{"formula": "Nb₃WS₅Te₃", "sg": "Cm, monoclinic", "xc": "PBE+D3(BJ)", "mean distance from W to its 3 nearest neighbours [Å]": 2.420, "mean distance from Nb to its 3 nearest neighbours [Å]": 2.438}
{"formula": "ordered Ti₃Mo₀.₅W₀.₅CN", "sg": "C2, monoclinic", "xc": "PBE", "mean distance from W to its 3 nearest neighbours [Å]": 2.068, "mean distance from Mo to its 3 nearest neighbours [Å]": 2.073}